Calculated properties

- gaseous B(OH)3, name: trihydroxyborane: G0W0@ωB97X-D3(BJ)//ωB97X-D3(BJ) (remark: not checked against measurements) binding energy of occupied level 6, counted from the highest, with levels of like energy grouped 31.9 eV, binding energy of occupied level 7, counted from the highest, with levels of like energy grouped 33.1 eV